Hf<sub>2</sub>Pd<sub>9</sub>Te in P4/mmm was studied in r2SCAN meta-GGA, where its average atomic basin volume of hafnium from Bader analysis equals 12.3 Å3, its average atomic basin volume of palladium from Bader analysis equals 16.6 Å3 and its average atomic basin volume of tellurium from Bader analysis equals 20.5 Å3. Within r2SCAN meta-GGA, Sc<sub>2</sub>MgSn<sub>2</sub> in P4/mbm is found to have an average atomic basin volume of scandium from Bader analysis of 13.9 Å3, an average atomic basin volume of magnesium from Bader analysis of 10.2 Å3 and an average atomic basin volume of tin from Bader analysis of 39.3 Å3. Ba2Cu5Zn12 in R-3m was studied in r2SCAN meta-GGA, where its average atomic basin volume of barium from Bader analysis equals 24.8 Å3, its average atomic basin volume of copper from Bader analysis equals 14.0 Å3 and its average atomic basin volume of zinc from Bader analysis equals 16.1 Å3. Within r2SCAN meta-GGA, orthorhombic silver(I) thiocyanate is found to have an average atomic basin volume of silver from Bader analysis of 22.5 Å3, an average atomic basin volume of carbon from Bader analysis of 10.8 Å3, an average atomic basin volume of nitrogen from Bader analysis of 20.4 Å3 and an average atomic basin volume of sulfur from Bader analysis of 23.6 Å3.